Computed values

Q: What does HSE06 on r2SCAN+rVV10 geometries give for a free-standing (101)-cut membrane of rutile-structured TiO2 (P42/mnm) comprising 3 cationic layers (before adsorption) (remark: not checked against measurements; the k-mesh can miss a band edge)?
A: The electron affinity (from the bulk band edge, mean of both faces) is 4.22 eV.